Computed values

r²SCAN on HSE06 geometries run on wurtzite AlN, Hf incorporated on the Al sublattice next to Si incorporated on the Al sublattice, charge +1, spin 1/2, about C1 symmetry, nucleus: Al with 4 N at 1.86 to 1.94 Å, 2.94 Å from the atom with the most spin (remark: sensitive to the k-mesh; the isotropic part lacks core polarization) finished: ²⁷Al Fermi contact coupling A_iso = -4.71 MHz, ²⁷Al dipolar hyperfine coupling b (A_∥ = a_iso + 2b) = 3.05 MHz